Calculated properties

Calculations on the reaction C3H9OSi* + H2O → C3H10OSi + OH* at a full inhibitor layer of (dimethylamino)trimethylsilane (bound by SiMe3(NMe2) + H* → SiC3H9* + C2H7N; 3.0 per nm²) on m-ZrO2(-111) hydroxylated with 4.5 bridging OH nm⁻² (supercell area 1.33 nm², p_gas = 10 Pa) with transition-state theory on rev-vdW-DF2//r2SCAN+rVV10 (remark: r2SCAN+rVV10 missed its lab check on layers' densities and losses; a higher saddle may lie on the way) yield a log10 of the net rate per site in s⁻¹, ignoring competing reactions (150 °C) of -1.6, a log10 of the net rate per site in s⁻¹, ignoring competing reactions (250 °C) of -1.3, a log10 of the net rate per site in s⁻¹, ignoring competing reactions (350 °C) of -1.1 and a log10 of the net rate per site in s⁻¹, ignoring competing reactions (450 °C) of -0.9.
With rev-vdW-DF2, we obtain for SiH3SiHSiH3 on the Si-terminated (10-12) surface of NbSi2 (remark: some starts fell apart, so it may be short-lived) a shortest bond from adsorbate Si to surface Si of 2.31 Å, a shortest bond from adsorbate Si to surface Nb of 2.62 Å, a shortest bond from adsorbate H to surface Nb of 1.90 Å, a longest Si-H bond length within the adsorbate of 1.77 Å and a longest Si-Si bond length within the adsorbate of 2.57 Å.
With PBE0-D3(BJ), we obtain for the gas-phase reaction HfCp2Me2 + NH3 → HfCpMe2(NH2) + CpH a magnitude of the transition state's imaginary frequency of 846 cm-1, a N-H distance in the transition state (breaking bond) of 1.501 Å, a Hf-C distance in the transition state (breaking bond) of 3.825 Å, a C-H distance in the transition state (forming bond) of 1.279 Å and a Hf-N distance in the transition state (forming bond) of 2.144 Å.
With ωB97M-V without VV10//ωB97X-D3(BJ), we obtain for gaseous AlCl2(NHMe) (name: dichloro(methylamido)aluminium) (remark: not checked against measurements) a mean static electronic polarizability of 10.7 Å³.
Calculations on the Si-N pair (Si_Ge–N_Ge) in diamond-cubic Ge (net spin moment: 1 μB for charge 0, 0 μB for charge -1) with r2SCAN meta-GGA yield a mass-weighted displacement ΔQ between the charge states (0/-1) of 3.43 amu^½ Å and a largest displacement of an atom between the charge states (0/-1) of 0.29 Å.
Calculations on an O2_i molecule in a-In-Ga-Zn-O at an In:Ga:Zn atomic ratio of 2:1:1 (at a site beside a void where it rests at charge 0 as a triplet O2 molecule, with O bonded to In at 2.54 Å, In at 2.57 Å, and O bonded to no metal, Fermi level at the conduction band minimum, against O2 gas) with DD-PBE0 (remark: a learned potential made the glass; not checked against measurements, and a related check on crystals missed; without dispersion; one site in one model; includes a lasting rearrangement of the glass) yield a formation energy (charge -2) of -0.68 eV.
Calculations on SiGe (F-43m) with P on 6.25% of the Si sites (1.5×10²¹ cm⁻³) (ordered alloy, periodic array of neutral dopants, at the undoped r2SCAN lattice, no spin-orbit coupling) with LAK on r2SCAN geometries (remark: not checked against measurements) yield a band velocity relative to the undoped band's (corrected for the array's band folding, at the Fermi surface) of 0.96, a spectral weight kept by the unfolded band (at the Fermi surface) of 85 %, a share of the band on P (at the Fermi surface) of 9.0 % and a share of the band on the replaced atom before doping (at the Fermi surface) of 3.0 %.
With rev-vdW-DF2, we obtain for the reaction Ti(Cp)* + H* → Ti* + CpH* on Al-terminated Al3Ti(110) (remark: this method puts whole depositions too far uphill) a reaction energy (each species adsorbed separately) of 2.15 eV.
With HSE06 on r2SCAN geometries, we obtain for an O atom (neighbours Zn at 1.93 Å (which has 4 O), Zn at 2.10 Å (4 O), In at 2.13 Å (5 O), In at 2.42 Å (4 O); 3.05 Å from the defect) at an O vacancy holding one H (charge -1; as H on metal; the missing O was bonded to 2 In and 2 Zn; nearest metals In at 1.6 Å, In at 1.9 Å, In at 2.5 Å, Zn at 2.5 Å and Zn at 2.8 Å) in amorphous oxide with a metal composition of In:Ga:Zn = 5:1:6 (remark: such values missed their lab check; a learned potential made the glass; it may ionize in a larger cell; metals trap two of the electrons, and in HSE06 such forms are almost never as stable as charge +1; includes a lasting rearrangement of the glass) a quadrupole coupling C_Q of ¹⁷O of -2.61 MHz and a field-gradient asymmetry η of 0.69.
Calculations on the gas-phase reaction CrO2Et2 → CrO2HEt + C2H4 with PBE0-D3(BJ) (remark: not checked against measurements) yield a reaction enthalpy at 298 K of 135.2 kJ/mol and a reaction entropy at 298 K and 1 bar of 145 J/(mol K).
Calculations on an N atom (bonded to 2 H, and to 2 Ru of the surface) of intact adsorbed NH2 on clean (0001) surface of ruthenium (adsorbate coverage of 0.99 per nm²) with RPBE ΔSCF on r2SCAN+rVV10 geometries yield a core-level N 1s binding energy (from the Fermi level, calibrated to one measured line) of 398.06 eV.
With unimolecular rate theory on ωB97M(2)//PBE0-D3(BJ), we obtain for gaseous Mo((CH3)3CN)2(N(CH3)2)2 (10 Pa in 100 Pa of N2) (remark: the same calculation in ωB97M-V missed its lab check on main-group rates) a log10 of the total one-step unimolecular decomposition rate in s⁻¹ (100 °C) of -11.4, a log10 of the total one-step unimolecular decomposition rate in s⁻¹ (200 °C) of -6.3, a log10 of the total one-step unimolecular decomposition rate in s⁻¹ (300 °C) of -3.0, a log10 of the total one-step unimolecular decomposition rate in s⁻¹ (400 °C) of -0.6 and a temperature at which the total one-step unimolecular decomposition rate reaches 0.01 s⁻¹ of 335 °C.
With CCSD(T)//PBE0-D3(BJ), we obtain for the gas-phase reaction NbCl5 + NH3 → NbCl4(NH2) + HCl (remark: not checked against measurements) a reaction enthalpy at 298 K of 12.2 kJ/mol.
Calculations on InP (F-43m) with Ge on 1.56% of the P sites (3.1×10²⁰ cm⁻³) (periodic array of neutral dopants, at the undoped r2SCAN+rVV10 lattice, no spin-orbit coupling) with TASK on r2SCAN geometries (remark: not checked against measurements; its carriers are neither clearly free nor bound; the valence band edge is ill-defined) yield a calculated mean energy of the impurity band in the gap (above the valence band edge) of 0.05 eV, a calculated bottom of the impurity band in the gap (above the valence band edge) of 0.00 eV, a calculated top of the impurity band in the gap (above the valence band edge) of 0.14 eV, a filling of the impurity band in the gap of 72 %, a share on Ge of the impurity band in the gap of 13 % and a share on Ge's neighbors of the impurity band in the gap of 12 %.
With rev-vdW-DF2, we obtain for Cl2 adsorbed on the clean NiAl(110) surface (coverage 1.08 per nm², reacted: split into 2 × Cl (on Al and Ni), 1 Cl-Cl bond opened) (remark: the same calculation in r2SCAN+rVV10 missed its lab check) a reactive adsorption energy from the gas (negative if exothermic) of -3.91 eV.
Calculations on Ti at the Ga position in wurtzite GaN (most favourable atomic arrangement for each defect charge) with DD-r2SCAN (remark: not checked against measurements) yield a relaxation volume (charge +1, Fermi level at the valence band top) of 1.9 Å³, a relaxation volume (charge +1, Fermi level at the conduction band bottom) of 7.9 Å³, a slope of the formation energy with tensile biaxial strain in the (001) plane (charge +1, Fermi level at the valence band top) of -86 meV/% and a slope of the formation energy with tensile strain under uniaxial stress along [100] (charge +1, Fermi level at the valence band top) of -29 meV/%.
Calculations on a surface Ti atom (bonded to 5 N, and to Xe of the adsorbate; 0.1 Å below the adsorbate-free surface's top heavy atom) beside reacted XeF2 (split into Xe (on Ti) and 2 × F (on Ti)) on clean TiN(100) (adsorbate coverage of 0.86 per nm²) with r2SCAN ΔSCF on r2SCAN+rVV10 geometries (remark: its lab check passed, but had no case like this; its calibration, in a metal, may not carry over; other products may be lower) yield a core-level Ti 2p3/2 binding energy (from the Fermi level, calibrated to one measured line) of 454.81 eV.
Calculations on H at an interstitial site in amorphous InGaZnO4 formed by cooling at 3 K/ps (simulation cell of 168 atoms, sample ID 4) with r2SCAN meta-GGA (remark: a learned potential made the glass; not checked against measurements) yield a mean energy over all O sites, relative to the most stable form found (charge +1) of 0.82 eV and a standard deviation of the energy over all O sites (charge +1) of 0.39 eV.
Calculations on the process TaF3Cl2(g) + e⁻ → TaF2Cl2(g) + F⁺(g) + 2e⁻ with r2SCAN-D4//ωB97X-D3(BJ) (remark: not checked against measurements) yield a thermochemical threshold energy at 0 K of 23.37 eV.
With ωB97X-D3(BJ), we obtain for the gas-phase insertion Al(CH3CH(CH3)O)(CH3)2 + SiCl2 → Al(CH3CH(CH3)O)(SiCl2CH3)(CH3) a Hirshfeld charge on the Al in the product of 0.52 e and a Hirshfeld charge on the Si in the product of 0.21 e.
Calculations on CCHCHC* + O* -> CCHCC* + OH* on Rh (211) with harmonic transition-state theory on r2SCAN+rVV10//rev-vdW-DF2 (remark: the same calculation in rev-vdW-DF2 missed its lab check on barriers; the barrier may be too low, as DFT didn't follow the whole path; the slab's lower magnetic state isn't used) yield a log10 of the forward rate constant in s⁻¹ (200 °C, per site at unit coverages) of -4.2, a log10 of the forward rate constant in s⁻¹ (300 °C, per site at unit coverages) of -1.1, a log10 of the forward rate constant in s⁻¹ (400 °C, per site at unit coverages) of 1.0 and a log10 of the backward rate constant in s⁻¹ (300 °C, per site at unit coverages) of 1.5.
With r2SCAN meta-GGA, we obtain for a Zn atom (bonded to 3 O; to 4 O without the defect; 2.56 Å from the defect) at an O vacancy holding one H (charge +1; as H on metal; the missing O was bonded to 1 Ga and 3 Zn; nearest metals Ga at 1.7 Å, Zn at 1.9 Å, Zn at 2.5 Å, Zn at 2.6 Å and Zn at 3.2 Å) in amorphous In-Ga-Zn oxide (In:Ga:Zn = 1:1:4) (remark: not checked against measurements; a learned potential made the glass; includes a lasting rearrangement of the glass; without the cell's charged background, about 0.2 eV higher per unit of positive charge; with the core hole its sign may differ) an initial-state Zn 1s binding-energy shift (relative to its element's mean in the defect-free film) of 0.84 eV and an initial-state Zn 1s binding-energy shift (relative to the same atom without the defect) of 0.92 eV.
With HSE06-D3(BJ)//r2SCAN+rVV10, we obtain for the etch step (*Si)3Si• + SF4(g) → (*Si)3SiF + SF3(g) (the dangling bond taking F from SF4) on Si(111), with one H on each top Si atom (1.15 nm² cell) (remark: a structure isn't fully relaxed; its k-points omit Γ, so the gap may be too wide) a calculated gap of the thin slab with its surface states (after the step, with any gaseous product gone) of 1.84 eV, a highest occupied level of the slab (after the step, with any gaseous product gone, relative to vacuum) of -5.50 eV and a lowest unoccupied level of the slab (after the step, with any gaseous product gone, relative to vacuum) of -3.66 eV.
Calculations on a pair of neutral K and Ru atoms in vacuum (lowest state found, referenced to the free atoms) with scalar-relativistic r2SCAN (remark: not checked against measurements) yield an interaction energy (1.2 Å apart) of 46.53 eV, an interaction energy (1.3 Å apart) of 30.14 eV, an interaction energy (1.4 Å apart) of 19.13 eV, an interaction energy (1.5 Å apart) of 11.76 eV, an interaction energy (1.6 Å apart) of 7.020 eV and an interaction energy (1.8 Å apart) of 2.307 eV.